Relaxed structures from a DFT study of a neutral Te atom on Si's site in clean Si(001)-2×1, strained by +3.0% in its plane

They can include metastable forms and reference structures, such as a clean host or a free molecule. Learned potentials proposed many of the starting structures, and made any amorphous part.

A slab (H32Si223Te), relaxed in r2SCAN+rVV10 with the first 64 atoms held:
256
Lattice="15.836 0 0 0 15.836 0 0 0 30" pbc="T T F"
H 1.154 1.98 6
H 2.805 1.98 6
H 5.113 1.98 6
H 6.764 1.98 6
H 9.072 1.98 6
H 10.723 1.98 6
H 13.031 1.98 6
H 14.682 1.98 6
H 1.154 5.939 6
H 2.805 5.939 6
H 5.113 5.939 6
H 6.764 5.939 6
H 9.072 5.939 6
H 10.723 5.939 6
H 13.031 5.939 6
H 14.682 5.939 6
H 1.154 9.898 6
H 2.805 9.898 6
H 5.113 9.898 6
H 6.764 9.898 6
H 9.072 9.898 6
H 10.723 9.898 6
H 13.031 9.898 6
H 14.682 9.898 6
H 1.154 13.857 6
H 2.805 13.857 6
H 5.113 13.857 6
H 6.764 13.857 6
H 9.072 13.857 6
H 10.723 13.857 6
H 13.031 13.857 6
H 14.682 13.857 6
Si 0 1.98 6.942
Si 3.959 1.98 6.942
Si 7.918 1.98 6.942
Si 11.877 1.98 6.942
Si 0 5.939 6.942
Si 3.959 5.939 6.942
Si 7.918 5.939 6.942
Si 11.877 5.939 6.942
Si 0 9.898 6.942
Si 3.959 9.898 6.942
Si 7.918 9.898 6.942
Si 11.877 9.898 6.942
Si 0 13.857 6.942
Si 3.959 13.857 6.942
Si 7.918 13.857 6.942
Si 11.877 13.857 6.942
Si 0 0 8.273
Si 3.959 0 8.273
Si 7.918 0 8.273
Si 11.877 0 8.273
Si 0 3.959 8.273
Si 3.959 3.959 8.273
Si 7.918 3.959 8.273
Si 11.877 3.959 8.273
Si 0 7.918 8.273
Si 3.959 7.918 8.273
Si 7.918 7.918 8.273
Si 11.877 7.918 8.273
Si 0 11.877 8.273
Si 3.959 11.877 8.273
Si 7.918 11.877 8.273
Si 11.877 11.877 8.273
Si 1.98 0 9.599
Si 5.939 0 9.604
Si 9.898 0 9.597
Si 13.856 0 9.604
Si 1.979 3.959 9.598
Si 5.939 3.959 9.604
Si 9.897 3.959 9.597
Si 13.856 3.959 9.604
Si 1.98 7.918 9.598
Si 5.939 7.918 9.604
Si 9.898 7.918 9.596
Si 13.856 7.918 9.604
Si 1.979 11.877 9.598
Si 5.939 11.877 9.604
Si 9.897 11.877 9.597
Si 13.856 11.877 9.604
Si 1.98 1.98 10.924
Si 5.939 1.98 10.934
Si 9.898 1.98 10.922
Si 13.856 1.98 10.935
Si 1.979 5.938 10.923
Si 5.939 5.938 10.935
Si 9.898 5.938 10.921
Si 13.856 5.939 10.935
Si 1.979 9.896 10.923
Si 5.939 9.897 10.934
Si 9.898 9.897 10.921
Si 13.856 9.897 10.935
Si 1.979 13.857 10.924
Si 5.939 13.856 10.934
Si 9.897 13.857 10.921
Si 13.855 13.857 10.934
Si 0.006 1.98 12.258
Si 3.954 1.982 12.257
Si 7.927 1.98 12.256
Si 11.869 1.981 12.257
Si 0.007 5.939 12.257
Si 3.953 5.938 12.257
Si 7.927 5.939 12.256
Si 11.868 5.939 12.257
Si 0.006 9.896 12.257
Si 3.953 9.897 12.256
Si 7.926 9.896 12.255
Si 11.868 9.897 12.256
Si 0.004 13.856 12.257
Si 3.953 13.857 12.257
Si 7.927 13.857 12.256
Si 11.867 13.857 12.257
Si 0.005 0 13.585
Si 3.949 0.002 13.584
Si 7.927 0 13.585
Si 11.863 0.001 13.584
Si 0.012 3.96 13.586
Si 3.954 3.961 13.588
Si 7.934 3.959 13.584
Si 11.869 3.96 13.587
Si 0.006 7.917 13.587
Si 3.948 7.917 13.585
Si 7.928 7.917 13.585
Si 11.863 7.918 13.585
Si 0.008 11.875 13.584
Si 3.951 11.876 13.584
Si 7.932 11.876 13.582
Si 11.866 11.877 13.585
Si 1.977 -0.001 14.932
Si 5.938 0.001 14.89
Si 9.894 0 14.938
Si 13.849 0 14.89
Si 1.984 3.96 14.936
Si 5.949 3.961 14.891
Si 9.901 3.959 14.94
Si 13.859 3.961 14.892
Si 1.978 7.919 14.935
Si 5.938 7.917 14.891
Si 9.895 7.919 14.94
Si 13.849 7.917 14.891
Si 1.979 11.878 14.931
Si 5.944 11.876 14.885
Si 9.898 11.876 14.937
Si 13.854 11.874 14.89
Si 5.943 1.982 16.209
Si 13.859 1.98 16.207
Si 5.946 5.939 16.213
Si 13.858 5.94 16.212
Si 5.937 9.897 16.205
Si 13.85 9.895 16.211
Si 5.936 13.854 16.202
Si 13.855 13.855 16.205
Si 1.977 1.977 16.269
Si 9.901 1.98 16.279
Si 1.98 5.941 16.273
Si 9.904 5.939 16.28
Si 1.973 9.901 16.269
Si 9.895 9.897 16.28
Si 1.978 13.856 16.269
Si 9.895 13.855 16.276
Si 3.995 1.97 17.559
Si 7.887 1.976 17.576
Si 11.917 1.978 17.572
Si 15.801 1.976 17.567
Si 4 5.94 17.566
Si 7.892 5.944 17.581
Si 11.915 5.937 17.58
Si 15.802 5.942 17.57
Si 3.99 9.913 17.557
Si 7.878 9.901 17.572
Si 11.907 9.895 17.58
Si 15.795 9.899 17.566
Si 3.994 13.851 17.561
Si 7.876 13.853 17.564
Si 11.911 13.853 17.567
Si 15.8 13.859 17.563
Si 3.967 3.952 18.881
Si 7.862 3.961 18.907
Si 11.931 3.956 18.906
Si 15.78 3.958 18.888
Si 3.999 7.933 18.875
Si 7.885 7.925 18.91
Si 11.944 7.914 18.916
Si 15.8 7.923 18.895
Si 3.981 11.881 18.9
Si 7.837 11.878 18.899
Si 11.914 11.878 18.906
Si 15.777 11.881 18.886
Si 4.014 15.828 18.886
Si 7.876 15.828 18.898
Si 11.953 15.831 18.895
Si 15.808 15.834 18.894
Si 9.892 3.924 20.135
Si 1.954 3.956 20.124
Si 1.993 7.931 20.113
Si 1.952 11.88 20.12
Si 9.865 11.898 20.103
Si 2.002 15.83 20.113
Si 9.918 15.793 20.095
Si 9.912 7.955 20.151
Si 5.904 3.932 20.303
Si 13.86 3.957 20.336
Si 13.884 7.919 20.346
Si 5.938 7.969 20.306
Si 5.904 11.888 20.341
Si 13.851 11.885 20.327
Si 5.946 15.813 20.324
Si 13.888 15.83 20.336
Si 10.065 5.932 21.347
Si 9.966 1.919 21.39
Si 1.979 1.97 21.398
Si 1.955 5.949 21.381
Si 1.981 9.903 21.403
Si 9.929 9.949 21.423
Si 9.91 13.848 21.422
Si 1.984 13.858 21.404
Si 5.703 5.953 21.564
Si 5.879 1.962 21.682
Si 13.882 1.974 21.699
Si 13.88 5.935 21.711
Si 5.909 9.918 21.726
Si 13.894 9.913 21.695
Si 5.923 13.857 21.731
Si 13.89 13.852 21.708
Si 7.993 1.822 22.85
Si 3.81 1.874 22.93
Si 11.795 1.964 22.926
Si 0.134 2.062 22.914
Si 0.132 5.854 22.916
Si 11.803 5.942 22.949
Si 3.756 6.051 22.94
Si 3.815 9.811 22.933
Si 11.815 9.839 22.92
Si 0.137 9.996 22.922
Si 8.011 10.145 22.93
Si 8.033 13.728 22.925
Si 0.141 13.764 22.921
Si 11.795 13.924 22.901
Si 3.823 13.951 22.926
Te 8.012 5.929 23.004
Si 9.364 3.559 23.443
Si 9.242 8.3 23.441
Si 2.939 3.949 23.582
Si 0.997 7.925 23.603
Si 2.95 11.884 23.603
Si 10.898 11.881 23.62
Si 9.03 15.712 23.551
Si 1.008 15.833 23.603
Si 11.233 0.009 24.212
Si 11.445 3.935 24.28
Si 0.72 3.957 24.268
Si 3.223 7.939 24.325
Si 11.35 7.919 24.292
Si 0.725 11.88 24.289
Si 3.235 15.829 24.306
Si 8.659 11.927 24.351

A slab (H32Si223Te), relaxed in r2SCAN+rVV10 with the first 64 atoms held:
256
Lattice="15.836 0 0 0 15.836 0 0 0 30" pbc="T T F"
H 1.154 1.98 6
H 2.805 1.98 6
H 5.113 1.98 6
H 6.764 1.98 6
H 9.072 1.98 6
H 10.723 1.98 6
H 13.031 1.98 6
H 14.682 1.98 6
H 1.154 5.939 6
H 2.805 5.939 6
H 5.113 5.939 6
H 6.764 5.939 6
H 9.072 5.939 6
H 10.723 5.939 6
H 13.031 5.939 6
H 14.682 5.939 6
H 1.154 9.898 6
H 2.805 9.898 6
H 5.113 9.898 6
H 6.764 9.898 6
H 9.072 9.898 6
H 10.723 9.898 6
H 13.031 9.898 6
H 14.682 9.898 6
H 1.154 13.857 6
H 2.805 13.857 6
H 5.113 13.857 6
H 6.764 13.857 6
H 9.072 13.857 6
H 10.723 13.857 6
H 13.031 13.857 6
H 14.682 13.857 6
Si 0 1.98 6.942
Si 3.959 1.98 6.942
Si 7.918 1.98 6.942
Si 11.877 1.98 6.942
Si 0 5.939 6.942
Si 3.959 5.939 6.942
Si 7.918 5.939 6.942
Si 11.877 5.939 6.942
Si 0 9.898 6.942
Si 3.959 9.898 6.942
Si 7.918 9.898 6.942
Si 11.877 9.898 6.942
Si 0 13.857 6.942
Si 3.959 13.857 6.942
Si 7.918 13.857 6.942
Si 11.877 13.857 6.942
Si 0 0 8.273
Si 3.959 0 8.273
Si 7.918 0 8.273
Si 11.877 0 8.273
Si 0 3.959 8.273
Si 3.959 3.959 8.273
Si 7.918 3.959 8.273
Si 11.877 3.959 8.273
Si 0 7.918 8.273
Si 3.959 7.918 8.273
Si 7.918 7.918 8.273
Si 11.877 7.918 8.273
Si 0 11.877 8.273
Si 3.959 11.877 8.273
Si 7.918 11.877 8.273
Si 11.877 11.877 8.273
Si 1.979 0 9.597
Si 5.938 0 9.604
Si 9.897 0 9.597
Si 13.857 0 9.604
Si 1.98 3.959 9.597
Si 5.939 3.959 9.604
Si 9.898 3.959 9.597
Si 13.857 3.959 9.605
Si 1.979 7.918 9.597
Si 5.938 7.918 9.604
Si 9.897 7.918 9.597
Si 13.856 7.918 9.605
Si 1.98 11.877 9.597
Si 5.939 11.877 9.604
Si 9.898 11.877 9.597
Si 13.857 11.877 9.605
Si 1.979 1.979 10.922
Si 5.938 1.979 10.935
Si 9.898 1.979 10.922
Si 13.856 1.98 10.936
Si 1.979 5.938 10.922
Si 5.939 5.938 10.935
Si 9.898 5.939 10.922
Si 13.856 5.938 10.936
Si 1.979 9.898 10.922
Si 5.939 9.898 10.935
Si 9.898 9.898 10.922
Si 13.856 9.897 10.936
Si 1.979 13.857 10.922
Si 5.939 13.857 10.935
Si 9.898 13.856 10.922
Si 13.856 13.857 10.935
Si 0.008 1.979 12.258
Si 3.951 1.978 12.256
Si 7.926 1.979 12.256
Si 11.869 1.979 12.258
Si 0.008 5.938 12.257
Si 3.951 5.939 12.256
Si 7.926 5.938 12.256
Si 11.869 5.939 12.257
Si 0.008 9.898 12.257
Si 3.951 9.898 12.256
Si 7.926 9.899 12.256
Si 11.869 9.898 12.258
Si 0.008 13.856 12.256
Si 3.951 13.857 12.256
Si 7.926 13.856 12.256
Si 11.869 13.857 12.256
Si 0.012 -0.001 13.585
Si 3.95 0 13.586
Si 7.932 -0.001 13.584
Si 11.869 -0.001 13.586
Si 0.007 3.959 13.586
Si 3.944 3.959 13.582
Si 7.927 3.958 13.584
Si 11.864 3.96 13.585
Si 0.013 7.917 13.585
Si 3.95 7.919 13.584
Si 7.934 7.918 13.582
Si 11.87 7.918 13.586
Si 0.008 11.878 13.585
Si 3.945 11.878 13.584
Si 7.927 11.878 13.586
Si 11.865 11.878 13.585
Si 1.977 3.958 14.939
Si 5.933 3.956 14.884
Si 9.894 3.958 14.939
Si 13.852 3.958 14.89
Si 1.983 7.919 14.939
Si 5.944 7.921 14.884
Si 9.9 7.919 14.939
Si 13.861 7.919 14.89
Si 1.977 11.881 14.937
Si 5.934 11.881 14.887
Si 9.895 11.881 14.938
Si 13.854 11.879 14.889
Si 1.982 15.832 14.938
Si 5.943 15.832 14.888
Si 9.9 15.832 14.938
Si 13.859 15.834 14.889
Si 5.938 1.978 16.202
Si 13.853 1.977 16.205
Si 5.939 5.939 16.196
Si 13.857 5.938 16.206
Si 5.94 9.899 16.202
Si 13.86 9.9 16.204
Si 5.939 13.857 16.211
Si 13.856 13.856 16.21
Si 1.97 1.976 16.275
Si 9.903 1.976 16.276
Si 1.973 5.939 16.278
Si 9.904 5.939 16.278
Si 1.974 9.901 16.276
Si 9.907 9.901 16.275
Si 1.979 13.856 16.283
Si 9.898 13.857 16.283
Si 3.994 1.957 17.561
Si 7.88 1.962 17.562
Si 11.916 1.974 17.575
Si 15.791 1.974 17.57
Si 4.002 5.94 17.56
Si 7.875 5.937 17.56
Si 11.919 5.938 17.575
Si 15.794 5.939 17.575
Si 3.997 9.915 17.562
Si 7.883 9.92 17.561
Si 11.923 9.903 17.57
Si 15.797 9.903 17.574
Si 3.998 13.858 17.575
Si 7.879 13.855 17.575
Si 11.916 13.857 17.574
Si 15.797 13.855 17.574
Si 3.983 3.952 18.871
Si 7.923 3.952 18.879
Si 11.947 3.956 18.899
Si 15.786 3.954 18.893
Si 3.954 7.925 18.879
Si 7.893 7.925 18.871
Si 11.927 7.923 18.893
Si 15.766 7.921 18.898
Si 4.027 11.882 18.907
Si 7.893 11.881 18.914
Si 11.947 11.879 18.902
Si 15.803 11.879 18.906
Si 3.985 15.832 18.914
Si 7.851 15.831 18.908
Si 11.91 15.833 18.906
Si 15.766 15.834 18.902
Si 1.978 3.942 20.113
Si 9.932 3.941 20.134
Si 1.945 7.937 20.134
Si 9.899 7.936 20.112
Si 2.003 11.883 20.119
Si 9.928 11.88 20.127
Si 1.949 15.834 20.127
Si 9.874 15.829 20.119
Si 5.956 3.765 20.229
Si 5.921 8.112 20.229
Si 13.874 3.955 20.349
Si 13.84 7.922 20.349
Si 5.964 11.896 20.348
Si 13.879 11.882 20.345
Si 5.913 15.818 20.349
Si 13.835 15.83 20.345
Si 1.969 1.976 21.41
Si 9.906 1.961 21.418
Si 1.909 5.93 21.364
Si 9.967 5.948 21.364
Si 1.972 9.916 21.418
Si 9.909 9.902 21.41
Si 1.98 13.856 21.414
Si 9.897 13.857 21.414
Si 13.857 1.972 21.718
Si 13.857 5.939 21.719
Si 13.857 9.905 21.719
Si 5.938 13.856 21.744
Si 13.857 13.856 21.726
Si 5.931 1.932 21.772
Te 5.938 5.939 21.818
Si 5.947 9.945 21.771
Si 0.118 1.879 22.918
Si 8.062 1.869 22.933
Si 11.764 2.05 22.919
Si 3.802 2.066 22.929
Si 11.771 5.866 22.926
Si 0.107 6.012 22.927
Si 0.114 9.826 22.92
Si 8.075 9.812 22.929
Si 3.816 10.009 22.934
Si 11.76 9.997 22.917
Si 3.83 13.757 22.927
Si 11.754 13.77 22.92
Si 0.123 13.943 22.92
Si 8.046 13.955 22.927
Si 3.514 5.797 23.085
Si 8.363 6.08 23.085
Si 0.975 3.942 23.633
Si 10.902 7.934 23.633
Si 1.003 11.882 23.613
Si 8.927 11.891 23.6
Si 2.949 15.822 23.599
Si 10.875 15.831 23.614
Si 8.982 3.902 23.66
Si 2.897 7.975 23.661
Si 11.211 3.949 24.273
Si 0.668 7.927 24.276
Si 3.231 11.887 24.306
Si 11.151 11.882 24.265
Si 0.726 15.83 24.267
Si 8.647 15.826 24.303
Si 3.196 3.867 24.433
Si 8.68 8.01 24.433

A slab (H32Si223Te), relaxed in r2SCAN+rVV10 with the first 64 atoms held:
256
Lattice="15.836 0 0 0 15.836 0 0 0 30" pbc="T T F"
H 1.154 1.98 6
H 2.805 1.98 6
H 5.113 1.98 6
H 6.764 1.98 6
H 9.072 1.98 6
H 10.723 1.98 6
H 13.031 1.98 6
H 14.682 1.98 6
H 1.154 5.939 6
H 2.805 5.939 6
H 5.113 5.939 6
H 6.764 5.939 6
H 9.072 5.939 6
H 10.723 5.939 6
H 13.031 5.939 6
H 14.682 5.939 6
H 1.154 9.898 6
H 2.805 9.898 6
H 5.113 9.898 6
H 6.764 9.898 6
H 9.072 9.898 6
H 10.723 9.898 6
H 13.031 9.898 6
H 14.682 9.898 6
H 1.154 13.857 6
H 2.805 13.857 6
H 5.113 13.857 6
H 6.764 13.857 6
H 9.072 13.857 6
H 10.723 13.857 6
H 13.031 13.857 6
H 14.682 13.857 6
Si 0 1.98 6.942
Si 3.959 1.98 6.942
Si 7.918 1.98 6.942
Si 11.877 1.98 6.942
Si 0 5.939 6.942
Si 3.959 5.939 6.942
Si 7.918 5.939 6.942
Si 11.877 5.939 6.942
Si 0 9.898 6.942
Si 3.959 9.898 6.942
Si 7.918 9.898 6.942
Si 11.877 9.898 6.942
Si 0 13.857 6.942
Si 3.959 13.857 6.942
Si 7.918 13.857 6.942
Si 11.877 13.857 6.942
Si 0 0 8.273
Si 3.959 0 8.273
Si 7.918 0 8.273
Si 11.877 0 8.273
Si 0 3.959 8.273
Si 3.959 3.959 8.273
Si 7.918 3.959 8.273
Si 11.877 3.959 8.273
Si 0 7.918 8.273
Si 3.959 7.918 8.273
Si 7.918 7.918 8.273
Si 11.877 7.918 8.273
Si 0 11.877 8.273
Si 3.959 11.877 8.273
Si 7.918 11.877 8.273
Si 11.877 11.877 8.273
Si 1.98 0 9.597
Si 5.939 0 9.604
Si 9.898 0 9.597
Si 13.857 0 9.605
Si 1.979 3.959 9.597
Si 5.938 3.959 9.604
Si 9.897 3.959 9.597
Si 13.856 3.959 9.605
Si 1.98 7.918 9.597
Si 5.939 7.918 9.604
Si 9.898 7.918 9.597
Si 13.856 7.918 9.605
Si 1.979 11.877 9.597
Si 5.938 11.877 9.604
Si 9.897 11.877 9.597
Si 13.856 11.877 9.605
Si 1.979 1.979 10.922
Si 5.939 1.979 10.935
Si 9.898 1.979 10.922
Si 13.857 1.98 10.936
Si 1.979 5.938 10.922
Si 5.938 5.938 10.935
Si 9.898 5.938 10.922
Si 13.857 5.938 10.936
Si 1.979 9.898 10.922
Si 5.938 9.898 10.935
Si 9.898 9.898 10.922
Si 13.856 9.897 10.936
Si 1.979 13.856 10.922
Si 5.938 13.856 10.935
Si 9.897 13.857 10.922
Si 13.856 13.856 10.935
Si 0.008 1.978 12.258
Si 3.951 1.979 12.256
Si 7.926 1.978 12.256
Si 11.869 1.979 12.258
Si 0.008 5.938 12.257
Si 3.951 5.938 12.256
Si 7.926 5.939 12.256
Si 11.869 5.938 12.257
Si 0.008 9.897 12.258
Si 3.951 9.899 12.256
Si 7.926 9.898 12.256
Si 11.869 9.898 12.258
Si 0.008 13.856 12.256
Si 3.951 13.856 12.256
Si 7.926 13.856 12.256
Si 11.869 13.857 12.256
Si 3.945 0 13.584
Si 7.927 -0.001 13.586
Si 11.865 -0.001 13.585
Si 0.013 3.959 13.585
Si 3.95 3.959 13.585
Si 7.933 3.958 13.583
Si 11.87 3.959 13.586
Si 0.007 7.917 13.586
Si 3.943 7.919 13.583
Si 7.927 7.918 13.584
Si 11.864 7.918 13.585
Si 0.012 11.877 13.585
Si 3.95 11.878 13.586
Si 7.932 11.877 13.584
Si 11.869 11.879 13.586
Si 0.008 15.834 13.586
Si 1.983 3.957 14.939
Si 5.943 3.956 14.884
Si 9.9 3.958 14.939
Si 13.861 3.958 14.89
Si 1.976 7.919 14.939
Si 5.933 7.921 14.884
Si 9.894 7.92 14.939
Si 13.852 7.919 14.89
Si 1.982 11.881 14.938
Si 5.943 11.881 14.888
Si 9.899 11.881 14.938
Si 13.859 11.879 14.889
Si 1.977 15.832 14.938
Si 5.934 15.832 14.888
Si 9.895 15.832 14.938
Si 13.854 15.833 14.889
Si 5.939 1.978 16.203
Si 13.86 1.977 16.205
Si 5.938 5.939 16.196
Si 13.857 5.939 16.205
Si 5.937 9.899 16.203
Si 13.853 9.9 16.205
Si 5.938 13.857 16.211
Si 13.856 13.856 16.21
Si 1.973 1.976 16.276
Si 9.906 1.976 16.275
Si 1.973 5.938 16.278
Si 9.904 5.939 16.278
Si 1.97 9.9 16.276
Si 9.903 9.901 16.276
Si 1.979 13.856 16.283
Si 9.898 13.856 16.283
Si 3.996 1.961 17.563
Si 7.883 1.958 17.561
Si 11.922 1.973 17.571
Si 15.797 1.974 17.575
Si 4.002 5.936 17.56
Si 7.875 5.941 17.56
Si 11.919 5.938 17.575
Si 15.794 5.939 17.575
Si 3.994 9.918 17.561
Si 7.88 9.916 17.562
Si 11.916 9.902 17.575
Si 15.79 9.904 17.571
Si 3.998 13.854 17.575
Si 7.878 13.859 17.576
Si 11.916 13.854 17.574
Si 15.797 13.858 17.574
Si 3.953 3.952 18.88
Si 7.893 3.953 18.871
Si 11.927 3.953 18.892
Si 15.766 3.956 18.899
Si 3.983 7.924 18.872
Si 7.923 7.925 18.88
Si 11.947 7.92 18.899
Si 15.786 7.923 18.893
Si 3.984 11.881 18.914
Si 7.85 11.882 18.908
Si 11.909 11.879 18.906
Si 15.766 11.88 18.902
Si 4.026 15.83 18.908
Si 7.892 15.832 18.914
Si 11.947 15.833 18.902
Si 15.803 15.834 18.906
Si 1.944 3.941 20.136
Si 9.899 3.942 20.112
Si 1.977 7.935 20.112
Si 9.932 7.937 20.134
Si 1.949 11.88 20.127
Si 9.873 11.885 20.12
Si 2.002 15.828 20.12
Si 9.928 15.834 20.126
Si 5.921 3.766 20.229
Si 5.956 8.111 20.23
Si 13.839 3.954 20.35
Si 13.873 7.922 20.35
Si 5.913 11.895 20.35
Si 13.834 11.882 20.345
Si 5.963 15.817 20.349
Si 13.878 15.83 20.345
Si 1.972 1.96 21.418
Si 9.908 1.976 21.409
Si 1.909 5.949 21.366
Si 9.967 5.929 21.363
Si 1.97 9.901 21.41
Si 9.904 9.917 21.418
Si 1.98 13.856 21.415
Si 9.897 13.857 21.415
Si 13.857 1.971 21.719
Si 13.856 5.938 21.721
Si 13.857 9.905 21.718
Si 5.938 13.856 21.746
Si 13.856 13.856 21.726
Si 5.946 1.932 21.772
Te 5.939 5.938 21.82
Si 5.929 9.945 21.773
Si 3.815 1.868 22.934
Si 11.759 1.878 22.918
Si 0.114 2.05 22.92
Si 8.076 2.064 22.928
Si 0.105 5.862 22.929
Si 11.77 6.01 22.926
Si 3.801 9.81 22.931
Si 11.764 9.828 22.919
Si 0.119 9.993 22.916
Si 8.061 10.01 22.935
Si 0.122 13.771 22.92
Si 8.046 13.756 22.929
Si 11.754 13.945 22.921
Si 3.83 13.957 22.929
Si 8.363 5.797 23.084
Si 3.513 6.081 23.086
Si 10.901 3.941 23.634
Si 0.976 7.93 23.635
Si 2.953 11.891 23.603
Si 10.873 11.884 23.613
Si 1.005 15.83 23.613
Si 8.93 15.821 23.598
Si 2.895 3.902 23.66
Si 8.979 7.975 23.662
Si 0.666 3.946 24.28
Si 11.208 7.928 24.269
Si 0.728 11.88 24.258
Si 8.645 11.887 24.309
Si 3.233 15.827 24.311
Si 11.153 15.832 24.272
Si 8.678 3.867 24.432
Si 3.199 8.009 24.439
